Computed values

DFT-LDA gives Co3AlGa2 [P-3m1] (remark: doubtful: it includes the strain energy of another functional's geometry) an energy of mixing from CoAl and CoGa in the Pm-3m structure of -3.341 meV/atom.